LaBiAl2O6 (R32), +3% biaxial strain in the (0001) plane | MACE-MPA-0 (machine-learned potential) | elastic strain energy: 24.17 meV/atom | average in-plane stress (tensile positive): 11.02 GPa
ScGe2SbS5 (P3m1, no. 156), -2% biaxial strain parallel to (0001) | rev-vdW-DF2 | elastic strain energy: 6.912 meV/atom | average in-plane stress (tensile positive): -2.557 GPa
Co2AlBi (P21, no. 4), +0.5% uniaxial strain parallel to [010] | DFT (PBE) | elastic strain energy: 0.150 meV/atom | stress along the uniaxial loading direction (positive for tension): 0.628 GPa
Co2GeSi (P21, no. 4), strained +5.4% in shear between [010] and [100] | DFT (PBE) | elastic strain energy: 10.80 meV/atom | τ: 5.469 GPa
MgPb3O4 (I4mm, no. 107), +1.5% biaxial strain parallel to (001) | DFT-LDA | elastic strain energy: 3.637 meV/atom | average in-plane stress (tensile positive): 2.113 GPa
CdHfAs2O8 (I-4m2, no. 119), -0.8% biaxial strain parallel to (001) | DFT (PBEsol) | elastic strain energy: 1.497 meV/atom | average in-plane stress (tensile positive): -2.123 GPa
GaAl2B3N6 (Cm, no. 8), uniaxial ε_[010] = +1.5%, ε_⊥ = 0 | vdW-DF-C09 | elastic strain energy: 3.904 meV/atom | stress along the uniaxial loading direction (positive for tension): 9.139 GPa
TiNiSi2 (P4/mmm), +3% biaxial strain in the (001) plane, other dimensions held | PET-OMat-S (machine-learned potential) | elastic strain energy: 21.64 meV/atom | average in-plane stress (tensile positive): 8.340 GPa